compound & symmetry & case & theory & remark & result \\
\hline
MnZrO3 & R3c & -0.75% biaxial strain in the (0001) plane & LDA & - & theoretical lowest direct bandgap 1.945 eV \\
Fe$_4$Cd$_3$Ge & P4/mmm, No. 123 & - & PBEsol & without LO-TO splitting & maximum zone-center phonon frequency (no LO-TO splitting) 262 cm-1 \\